| compound | space group | case | functional | energy relative to the unstrained cell [meV/atom] | mean in-plane stress, positive in tension [GPa] |
|---|---|---|---|---|---|
| VPt3 | Pm-3m | +2% biaxial strain parallel to (001) | CHGNet 0.3.0 (machine-learned potential) | 3.970 | 2.026 |